Simulation summary

| compound | system | functional | remark | result |
|---|---|---|---|---|
| HCOOH* → COOH* + H* on Ir(111) precovered with 3.9 CO/nm² | supercell area of 1.03 nm² | RPBE//rev-vdW-DF2 | not checked against measurements | reaction energy with each species adsorbed separately -0.30 eV |
| Mo(NH₂)(PF₃)* decomposition to Mo(NH)(PF₃)* + H* over Mo/N-terminated β-Mo₂N(001) | - | rev-vdW-DF2 | this method puts whole depositions too far uphill | reaction energy with each species adsorbed separately -0.02 eV |
| the reaction SiH3CH3* → SiH2CH3* + H* on Si-terminated PtSi(011) (axes b < a < c) precovered with 6.3 Cl per nm² | 1.58 nm² cell | rev-vdW-DF2 | not checked against measurements; the surface itself rearranges | reaction energy with each species adsorbed separately -0.06 eV |
| NH₃* + I* ⟶ NH₂* + HI* on the mixed Sc-Si termination of ScSi(010) with axes c < a < b | - | RPBE//rev-vdW-DF2 | not checked against measurements | reaction energy with each species adsorbed separately 1.80 eV |
| reaction CuCl* + Al* → AlCl* + Cu* on Al/Cu-terminated η2-CuAl(001) (axes b < c < a) | - | r2SCAN+rVV10//rev-vdW-DF2 | this method puts whole depositions too far uphill | reaction energy with each species adsorbed separately 0.48 eV |
| a-InGaZnO₄ | reaction Ga-O + CH3OH → Ga-OCH3 + H-O of one molecule with one Ga-O bond, typical 1.86 Å bond, attacked Ga [5 O], leaving O [2 Ga, 1 In, 1 Zn, 91°, 100° and 158° to the bond] | r2SCAN on r2SCAN+rVV10 geometries | the same calculation in r2SCAN+rVV10 missed its lab check on reaction energies; a learned potential made the glass; other bonds change too; the search is unsure in glasses with a metal; the attacked bond doesn't fully break; includes a lasting rearrangement of the glass | energy of reaction from the separated gas molecule and glass, negative when energetically favored 2.43 eV |
| reaction ZrHI₃* → ZrI₃* + H* on Al-terminated D023-ZrAl₃(110) | - | optB88-vdW//rev-vdW-DF2 | this method puts whole depositions too far uphill | reaction energy with each species adsorbed separately 0.47 eV |
| adsorbed CNH → adsorbed CN + adsorbed H on θ-CuAl₂(101) with Al/Cu termination | - | RPBE//rev-vdW-DF2 | not checked against measurements | reaction energy with each species adsorbed separately -0.30 eV |